Computed values

rSCAN gives ordered Cu2Si0.5Ge0.5Se3 [Cm] (remark: doubtful: it includes the strain energy of another functional's geometry) a mixing energy relative to Cu2SiSe3 and Cu2GeSe3 in the Cmc21 structure of -0.332 meV per atom.